Simulation summary

LaRhTeO6 (P-31c) by DFT (r2SCAN) -> effective mass of electrons in the (001) plane 3.2 m_e, me* along c 5.9 m_e
Y3MgC3 (Pmma) by r2SCAN+rVV10 -> distance between nearest carbon atoms 1.32 Å, closest Mg–C contact distance 2.24 Å, closest Y–C contact distance 2.34 Å
TlSnSbO6 (P42nm) by DFT (r2SCAN) -> effective mass of electrons 0.17 m_e
intermetallic Sc6NiRu (I4/mmm) by DFT (r2SCAN) -> Im ε_inter at ħω = 0.5 eV 63, Im ε_inter at ħω = 0.75 eV 41, Im ε_inter at ħω = 1 eV 32, Im ε_inter at ħω = 1.25 eV 23, Im ε_inter at ħω = 1.5 eV 17, Im ε_inter at ħω = 2 eV 13
LaRhSe3 (lanthanum rhodium selenide) (Pnma) by hybrid DFT (HSE06) -> computed min. direct gap 0.71 eV, bandgap calculated with spin–orbit coupling (SOC) 0.65 eV
Sr2YF8 (strontium yttrium fluoride) (P-1) by r2SCAN shifted to the HSE06 gap -> computed absorption onset relative to the band gap 0.01 eV, direct absorption onset at α = 10 μm⁻¹ 3.00 eV, coefficient of direct absorption for 589 nm light 0.00 per μm, ideal solar conversion efficiency of a 0.5 micron thick PV cell without phonon-assisted absorption 12.7 %
LiNbO3-type PbZnO3 by DFT (r2SCAN) -> electron effective mass for density of states calculations 0.18 m_e, effective density of states in the conduction band at 300 K 1.9e+18 cm^-3, energy difference between the first and second conduction bands 3.40 eV, hole mass 2.5 m_e, mdh* 6.9 m_e, effective density of states for holes at T = 300 K 4.5e+20 cm^-3
VSb3(PO4)6 (P1) by r2SCAN+U -> average Bader volume of V 7.7 Å^3, average Bader volume of Sb 8.5 Å^3, average Bader volume of P 2.8 Å^3, average Bader volume of O 15.8 Å^3